{"compound": "OCH₃-functionalized α-cristobalite SiO₂(101) (4.9 groups/nm²)", "system": "surface C atom (bonded to 3 H, and to O of the adsorbate; 0.7 Å above the adsorbate-free surface's top heavy atom) beside reacted H2O (split into CH4O (with CH3 from the slab, with no bond to the surface) and H (on O)), coverage 0.61 per nm²", "method": "HSE06 ΔSCF on r2SCAN+rVV10 geometries", "remark": "its lab check passed, but had no case like this; other products may be lower", "core-level C 1s binding energy (from the vacuum level of the adsorbate-free surface, calibrated to one measured line) [eV]": 291.27}
{"compound": "Al₂O₃(0001) (α phase, hydroxylated, terminal OH: 5.1 nm⁻², bridging OH: 5.1 nm⁻²)", "system": "C atom (bonded to H and 2 C; one of 3 alike) of intact adsorbed pyridine, coverage 0.73 per nm²", "method": "HSE06 ΔSCF on r2SCAN+rVV10 geometries", "remark": "a bond of the surface opens", "core-level C 1s binding energy (from the vacuum level of the adsorbate-free surface, calibrated to one measured line) [eV]": 291.49}
{"compound": "HfO₂(1̄11) (monoclinic, hydroxylated, 2.3 terminal OH nm⁻² + 2.3 bridging OH nm⁻²)", "system": "C atom (bonded to 3 H and C; 1.9 Å above the adsorbate-free surface's top heavy atom; one of 7 alike) of intact adsorbed Hf(NEt2)4, coverage 0.57 per nm²", "method": "PBEsol ΔSCF on r2SCAN+rVV10 geometries", "remark": "its lab check passed, but had no case like this; at best metastable, as a reacted form is lower", "core-level C 1s binding energy (from the vacuum level of the adsorbate-free surface, calibrated to one measured line) [eV]": 289.21}
{"compound": "bare Cu(111) surface", "system": "C atom (in C8H13Pt; bonded to H, 2 C and Pt; one of 4 alike) of the adsorbed product of the step Pt(MeCp)Me3 → Pt(MeCp)Me2* + Me*, coverage 1.14 per nm²", "method": "r2SCAN ΔSCF on r2SCAN+rVV10 geometries", "remark": "its lab check passed, but had no case like this; the product may have lower forms; the hole is probably overscreened in this small cell; a charge-transfer final state, so the main line may lie higher", "core-level C 1s binding energy (from the Fermi level, calibrated to one measured line) [eV]": 284.52}
{"compound": "bare W(110)", "system": "C atom (in C5H5Co; bonded to H, 2 C and Co; one of 5 alike) of the adsorbed product of the step CoCp2 → Co(C5H5)* + C5H5*, coverage 0.88 per nm²", "method": "r2SCAN ΔSCF on r2SCAN+rVV10 geometries", "remark": "its lab check passed, but had no case like this; the product may have lower forms", "core-level C 1s binding energy (from the Fermi level, calibrated to one measured line) [eV]": 284.47}
{"compound": "bare Pt(111) surface", "system": "C atom (in C2H5Zn; bonded to 3 H and C) of the adsorbed product of the step ZnEt2 → ZnEt* + Et*, coverage 0.94 per nm²", "method": "r2SCAN ΔSCF on r2SCAN+rVV10 geometries", "remark": "its lab check passed, but had no case like this; the program warned about the relaxation's electronic state; the product may have lower forms", "core-level C 1s binding energy (from the Fermi level, calibrated to one measured line) [eV]": 283.66}
{"compound": "adsorbate-free Ge(100) with buckled Ge-Ge dimers in a p(2×2) arrangement", "system": "C atom (in C4H10Ga; bonded to 3 H and C; one of 2 alike) of reacted GaEt3 (split into C4H10Ga (on Ge) and C2H5 (on Ge)), coverage 0.78 per nm²", "method": "r2SCAN ΔSCF on r2SCAN+rVV10 geometries", "remark": "its lab check passed, but had no case like this; other products may be lower", "core-level C 1s binding energy (from the vacuum level of the adsorbate-free surface, calibrated to one measured line) [eV]": 289.32}
{"compound": "bare (0001)-oriented β-Si₃N₄ surface", "system": "C atom (in C2H5; bonded to 3 H and C; one of 2 alike) of reacted GaEt3 (split into C2H5Ga (on N) and 2 × C2H5 (on Si)), coverage 0.67 per nm²", "method": "r2SCAN ΔSCF on r2SCAN+rVV10 geometries", "remark": "its lab check passed, but had no case like this; the surface is metastable, as it has a lower form; other products may be lower", "core-level C 1s binding energy (from the vacuum level of the adsorbate-free surface, calibrated to one measured line) [eV]": 290.13}